compound  space group  functional  result
KCuAuBr6  P1  r2SCAN+rVV10  me* (DOS) 7.2 m_0; effective density of states in the conduction band at room temperature 4.9e+20 cm^-3; ΔE to next CB (same spin) 0.14 eV; effective hole mass 14 m_0; density-of-states mass md* for holes 11 m_0; Nv at room temperature 8.8e+20 cm^-3
Y2O2(SO4)  C2/c  DFT-r2SCAN  b-axis hole effective mass 1.5 m_0; hole effective mass along [001] 2.1 m_0
CaPt2Si2  P4/nmm  DFT-r2SCAN  Vzz at the Ca nucleus 1.20 ×10²¹ V/m²; EFG asymmetry (Ca) 0.00; magnitude of e²qQ/h at the Ca site 1.19 MHz; maximum calcium nuclear quadrupole resonance (NQR) frequency 0.255 MHz
SrPtO3  Pnma, orthorhombic  DFT-r2SCAN  ⟨q_Bader⟩(Sr) 1.63 e; ⟨q_Bader⟩(Pt) 1.56 e; ⟨q_Bader⟩(O) -1.06 e
Cr3FeNi12  P4/mmm  DFT-r2SCAN  atomic volume 11.0 Å3/atom
hexagonal perovskite Ba3DyRu2O9  -  DFT-r2SCAN  E(VB) − E(VB−1) in the spin channel of the valence-band maximum 0.06 eV
Ca3AuSb2  Pnma, orthorhombic  r2SCAN+rVV10  ⟨q_Bader⟩(Ca) 1.38 e; ⟨q_Bader⟩(Au) -1.29 e; ⟨q_Bader⟩(Sb) -1.42 e
NaSn2  C2/m, monoclinic  DFT-HSE06  theoretical min. direct gap 0.45 eV; theoretical band-gap energy (incl. SOC) 0.15 eV; theoretical spin-orbit-corrected direct band-gap energy 0.42 eV
Ca2MnGaSe5  Cmc21, orthorhombic  DFT-HSE06  theoretical band gap in one spin channel 2.38 eV
sodium tetraiodoindate  P21/c, monoclinic  r2SCAN+rVV10  rate of change of the band gap with pressure -150 meV/GPa; theoretical volumetric deformation potential of the energy gap 1.48 eV; theoretical dE_g^dir/d ln V 1.48 eV; hydrostatic bulk modulus 9.9 GPa
C6H18Cl2CoN18O4  P1, triclinic  r2SCAN+rVV10  Co local moment 0.87 μ_B
Ra2GdOsO6  Fm-3m  DFT-HSE06  theoretical min. direct gap 2.07 eV
SrAu11Ga  C2/m, monoclinic  DFT-r2SCAN  ρλ product along the least favorable axis 22.1 ×10⁻¹⁶ Ω m²
Y3Ga12Al  P4/mmm, tetragonal  DFT-r2SCAN  ⟨q_Bader⟩(Y) 1.51 e; ⟨q_Bader⟩(Ga) -0.44 e; ⟨q_Bader⟩(Al) 0.81 e
PdPtCuSn  I-4m2, tetragonal  DFT-r2SCAN  density of states at the Fermi level 0.32 per eV per atom
RbVP2S7  C2, monoclinic  r2SCAN+rVV10  rate of change of the band gap with pressure -18.8 meV/GPa; theoretical volumetric deformation potential of the energy gap 0.40 eV; theoretical dE_g^dir/d ln V 0.51 eV; volume dependence of the magnetic moment, ∂ln m/∂ln V 0.11; hydrostatic bulk modulus 21.4 GPa
C18H12Cl2N2O4  P-1, triclinic  r2SCAN+rVV10  me* (DOS) 7.1 m_0; effective density of states in the conduction band at room temperature 4.7e+20 cm^-3; gap to the next-higher conduction band 0.92 eV; effective hole mass 22 m_0; density-of-states mass md* for holes 15 m_0; Nv at room temperature 1.4e+21 cm^-3
La2MgWO6  P-1  r2SCAN+U  formation energy per atom -3.17 eV atom⁻¹
nickel sulphate  Cmcm, orthorhombic  r2SCAN+U  single-crystal elastic constant C11 257 GPa; single-crystal elastic constant C12 64.9 GPa; single-crystal elastic constant C13 74.3 GPa; single-crystal elastic constant C22 155 GPa; single-crystal elastic constant C23 42.3 GPa; single-crystal elastic constant C33 123 GPa
LaAgMgTe3  P21/m  DFT-HSE06  theoretical band gap 1.11 eV
beta-Mn-type Mo3Al2C  -  DFT-r2SCAN  density of states at the Fermi level 0.61 per eV per atom
Tl2InMoF6  Pmmn  r2SCAN+U  atomic volume 20.5 Å3/atom
Pt2NiAl  I4/mmm, tetragonal  DFT-r2SCAN  magnetic moment per atom 0.24 Bohr magnetons per atom
ytterbium orthoaluminate perovskite  -  DFT-r2SCAN  incompressibility 217 GPa
kappa-phase Hf9Mo4P  -  DFT-r2SCAN  Vzz at the P nucleus -2.99 ×10²¹ V/m²; EFG asymmetry (P) 0.00
ScZrRuRh  P4mm  DFT-r2SCAN  Rh 4d electron count per atom (filled states) 8.4; Rh 4d-band center vs. EF (occupied states) -3.09 eV
Mg2Ir12P7  P-6, hexagonal  DFT-r2SCAN  ρλ product along the least favorable axis 48.9 ×10⁻¹⁶ Ω m²
La5Tl3  I4/mcm, tetragonal  DFT-r2SCAN  density of states at the Fermi level 0.72 per eV per atom
LiBiO2  P4/nmm, tetragonal  r2SCAN+rVV10  energy separation between the two highest valence bands 0.00 eV
calcium tungsten oxide  P21/c, monoclinic  DFT-r2SCAN  dNN(W–O) 1.84 Å; dNN(Ca–O) 2.27 Å
KPrO2  R-3m, rhombohedral  DFT-r2SCAN  incompressibility 75 GPa
TlNb(AsO4)2  P-3m1, trigonal  DFT-r2SCAN  atomic volume 17.0 Å3/atom